Calculations on bismuth orthotantalate (space group Cmc2₁, orthorhombic) with r²SCAN yield a heat of formation of -2.44 eV atom⁻¹.
With PET-OMat-S (machine-learned potential), we obtain for intermetallic Hf₂Rh₃ (space group I4/mmm, tetragonal) a heat of formation of -0.81 eV atom⁻¹.
Calculations on intermetallic Co₂AuSn₄ (space group R-3m, rhombohedral) with r²SCAN yield a heat of formation of -0.01 eV atom⁻¹.
With GGA-PBEsol, we obtain for Fe3Pt2Pd3 (space group P-4m2) a heat of formation of -0.10 eV atom⁻¹.
With WC, we obtain for intermetallic CaMgTl₂Al (space group I-4m2, tetragonal) (remark: doubtful: it includes the strain energy of another functional's geometry) a heat of formation of -0.17 eV atom⁻¹.
With GGA-PBEsol, we obtain for intermetallic Fe₈Rh₃Pd₂Ni₃ (space group Amm2, orthorhombic) a heat of formation of 0.01 eV atom⁻¹.
Calculations on In₂Al₅P₅Sb₂ (space group R3m, rhombohedral) with GGA-PBEsol yield a heat of formation of -0.28 eV atom⁻¹.
Calculations on C15 TaCo₂ with OFR2 yield a heat of formation of -0.22 eV atom⁻¹.
With LDA, we obtain for CaNS₃ (space group R-3, rhombohedral) (remark: doubtful: it includes the strain energy of another functional's geometry) a heat of formation of -0.78 eV atom⁻¹.
Calculations on intermetallic Cu₃Sn₄ (space group P-3m1, trigonal) with r²SCAN yield a heat of formation of 0.10 eV atom⁻¹.
With GGA-PBEsol, we obtain for intermetallic LuPt₂Ni (space group P4/mmm, tetragonal) a heat of formation of -0.83 eV atom⁻¹.
Calculations on ordered Zr₀.₅Ti₀.₅SnS₄ (space group C2/m, monoclinic) with SCAN (remark: doubtful: it includes the strain energy of another functional's geometry) yield a heat of formation of -0.99 eV atom⁻¹.